Calculated properties

tetragonal Cs2NbOCl5 in I4mm
functional: r2SCAN+rVV10
distance to the next valence band: 0.00 eV

tetragonal Li8BaAg4 in I4/mmm
functional: r²SCAN
states at the Fermi level: 0.37 per eV per atom

hexagonal Sc2Cu3Zn in P6_3/mmc
functional: r²SCAN
permittivity at 633 nm (ε1): -4.8
permittivity at 633 nm (ε2): 15

orthorhombic SrGa2Te2Se2 in Cccm
functional: r2SCAN with spin–orbit coupling
r2SCAN gap with the coupling: 1.26 eV